compound  case  theory  remark  standard reduction potential vs. SHE [V]
aqueous half-reaction [Ir(NH3)(H2O)5]⁴⁺ + e⁻ ⇌ [Ir(NH3)(H2O)5]³⁺  -  ωB97M-V/SMD//B3LYP-D4 with no outer waters and a literature proton hydration energy  this method missed its lab check; the method's mean absolute error on like measurements is 0.49 V  3.31
aqueous half-reaction [CrF4(H2O)2]⁻ + e⁻ ⇌ [CrF4(H2O)]²⁻ + H2O  -  PBE0-D3(BJ)/SMD//B3LYP-D4 with 12 explicit outer waters  the method's mean absolute error on like measurements is 0.19 V  -0.93
aqueous-phase cathodic half-reaction [Ru(OH)2(H2O)4]⁺ + H⁺ + e⁻ → [Ru(OH)(H2O)5]⁺  -  ωB97M-V/SMD//B3LYP-D4 with 12 explicit outer waters  the method's mean absolute error on like measurements is 0.19 V  0.01
aqueous half-reaction [Ce(C3H3O4)(OH)(H2O)6]²⁺ + H2O + e⁻ ⇌ [Ce(C3H2O4)(H2O)8]⁺  ligand, in any protonation state: malonate  r2SCAN-D4/SMD//B3LYP-D4 with 12 explicit outer waters  the method's mean absolute error on like measurements is 0.30 V; Ce's f orbital was held fixed, which can move it by several kJ/mol  0.83
aqueous half-reaction [CoF(H2O)5]²⁺ + e⁻ ⇌ [CoF(H2O)5]⁺  -  PBE0-D3(BJ)/SMD//B3LYP-D4 with no outer waters and a literature proton hydration energy  the same calculation in ωB97M-V/SMD missed its lab check; the method's mean absolute error on like measurements is 0.38 V  2.39
aqueous half-reaction [Ru(NH3)4(H2O)2]³⁺ + e⁻ ⇌ [Ru(NH3)4(H2O)2]²⁺  -  PBE0-D3(BJ)/SMD//B3LYP-D4 with no outer waters and a literature proton hydration energy  the same calculation in ωB97M-V/SMD missed its lab check; the method's mean absolute error on like measurements is 0.38 V  0.30
aqueous half-reaction [Pd(OH)6]²⁻ + 2 H⁺ + 2 e⁻ ⇌ [Pd(OH)4]²⁻ + 2 H2O  -  r2SCAN-D4/SMD//B3LYP-D4 with 12 explicit outer waters  the method's mean absolute error on like measurements is 0.30 V  0.88
the aqueous half-reaction [Fe(C3H4N2)(H2O)5]³⁺ + e⁻ ⇌ [Fe(C3H4N2)(H2O)5]²⁺  ligand, in any protonation state: imidazole  ωB97M-V/SMD//B3LYP-D4 with 12 explicit outer waters  the method's mean absolute error on like measurements is 0.19 V  1.10